DFT results

crystal & space group & system & method & remark & top optical phonon [cm⁻¹] \\
\hline
orthorhombic TaPt$_{2}$ & Immm, No. 71 & at 3 GPa & HSEsol & without LO-TO splitting & 183 \\
cubic MnRu$_{2}$Bi & Fm-3m, No. 225 & on the lattice of MnRu2Sb & r²SCAN & without LO-TO splitting & 238 \\
tetragonal Cu$_{2}$InGaTe$_{4}$ & I-42m, No. 121 & +1.5% biaxial strain in the (001) plane, other dimensions held & r²SCAN & without LO-TO splitting & 204 \\
tetragonal CuAg$_{8}$ & I4/mmm, No. 139 & - & GFN1-xTB (tight binding) & without LO-TO splitting & 154 \\
orthorhombic WTiSiGe$_{3}$ & Amm2, No. 38 & - & PET-OMAD-S (machine-learned potential) & without LO-TO splitting & 284 \\
cubic Na$_{2}$Rh & Fm-3m, No. 225 & - & LDA & doubtful; without LO-TO splitting & 180 \\
tetragonal MgZnTe$_{2}$ & I-42d, No. 122 & -0.5% biaxial strain in the (110) plane & r²SCAN & without LO-TO splitting & 261 \\
SeF6 & Im-3m & at 8 GPa & LDA & without LO-TO splitting & 769 \\
TiRh3 & Pm-3m & +1.5% uniaxial strain along [001] & HSE06 & without LO-TO splitting & 232 \\
monoclinic AsSeCl & P2$_{1}$/m, No. 11 & - & SevenNet-0+D3(BJ) (machine-learned potential) & doubtful: it relaxed to a cell whose proportions differ from the given one's by over 8%; without LO-TO splitting & 244 \\
monoclinic LuSbI$_{6}$ & C2, No. 5 & +2% biaxial strain in the (001) plane & SevenNet-0+D3(BJ) (machine-learned potential) & without LO-TO splitting & 122 \\
orthorhombic Zn$_{7}$S$_{3}$Te$_{4}$ & Imm2, No. 44 & - & PBEsol & without LO-TO splitting & 322 \\
tetragonal Cd$_{4}$S$_{3}$Te & P-4m2, No. 115 & - & r²SCAN & without LO-TO splitting & 273 \\
orthorhombic In$_{2}$Ga$_{3}$Sb$_{5}$ & Imm2, No. 44 & - & PBEsol & without LO-TO splitting & 213 \\
Pt2Cu5Ni & I4/mmm & +2% biaxial strain in the (100) plane, other dimensions held & r²SCAN & without LO-TO splitting & 236 \\
cubic Sr$_{6}$AlFeO$_{2}$ & Fm-3m, No. 225 & - & MACE-MPA-0 (machine-learned potential) & without LO-TO splitting & 254 \\